Simulation summary

[WC] PtAg3(100) [#139], 8.1 Å slab (remark: doubtful: it includes the strain energy of another functional's geometry): surface energy = 1.44 J/m2
[GGA-PBEsol] Ca2AgIn(110) [#225], 5.3 Å slab: surface energy = 0.66 J/m2